{"compound": "Ba3La", "space_group": "P-6m2", "method": "DFT-r2SCAN", "formation enthalpy [eV/atom]": 0.10}
{"compound": "YFe6Ge6", "space_group": "Immm", "method": "DFT-r2SCAN", "formation enthalpy [eV/atom]": -0.21}
{"compound": "hexagonal rubidium magnesium fluoride", "method": "DFT-r2SCAN", "formation enthalpy [eV/atom]": -3.54}
{"compound": "FrAg2Br3", "space_group": "Cmcm", "method": "r2SCAN+rVV10", "formation enthalpy [eV/atom]": -0.94}